DFT results

1. ZrSiO4 in I41/amd, O vacancy, in the growth that favours it most: r2SCAN with HSE06 band edges (remark: further charges may be stable) defect formation energy with E_F halfway between the VBM and CBM 1.39 eV